At the r2SCAN meta-GGA level, interstitial Na in Zr3N4 [Pnma] shows an effective volume of one added sodium atom of 10.1 Å³ and a change in total magnetic moment of the cell on adding one Na atom of 0.00 Bohr magnetons.
According to r2SCAN+rVV10, Re2O13S2 [Pba2] has a net spin moment of 0.00 Bohr magnetons per atom.
At the r2SCAN meta-GGA level, K6OI4 [R-3c] shows a V/N of 38.6 Å3/atom.
At the r2SCAN meta-GGA level, MnFe5Al6 intermetallic [Cmmm] shows a shear modulus μ of 70 GPa and an E-modulus of 178 GPa.
According to r2SCAN meta-GGA, a (1-12)-oriented surface of Ni2V4O9 (nickel vanadium oxide) [P-1] has a surface energy σ of 1.22 J/m^2.
According to a search for hops corrected in HSE06 (with a learned potential, which alone relaxed some or all structures), double perovskite Ba2MnMoO6 [Fm-3m] (ion: H, by: interstitial, directions: 3) has a 3D migration barrier of interstitial H (HSE06) of 0.606 eV.
According to r2SCAN+U, the (100) surface of spinel ZnFe2O4 [Fd-3m] (on: cation) has a H2O adsorption energy at a metal or metalloid cation site of -1.27 eV, a NH3 adsorption energy at a metal or metalloid cation site of -1.31 eV and a cation-site adsorption energy of H2O relative to that of NH3 of 0.04 eV.
At the r2SCAN meta-GGA level, ditantalum nitride [P-31m] shows a Wulff shape elongation of 1.05, a degree of flatness of the equilibrium particle shape of 1, an area fraction of the dominant facet family in the Wulff shape of 55.4 %, a mean surface energy of the equilibrium morphology of 2.65 J/m^2, a formation energy ΔEf for a 5 nm crystallite of -0.752 eV/atom and a Wulff shape sphericity Ψ of 0.93.
According to r2SCAN+rVV10, the (103) surface of LiRhGe4 [I4/mcm] has a surface energy σ of 1.04 J/m^2.
According to r2SCAN meta-GGA, MgTeO4 [P2_1/c] has a calculated density of 5.36 g/cm^3, a formation energy ΔEcp relative to the most competing phases of -53 meV per atom and an atomisation energy per atom of 4.33 eV/atom.
According to r2SCAN meta-GGA, the (010) surface of GdMoO4Cl [C2/m] has a surface energy σ of 0.40 J/m^2.
According to r2SCAN+rVV10, GaAg2BSe4 [P1] (nonmagnetic calculation) has a formation energy from the elements of -0.32 eV/atom.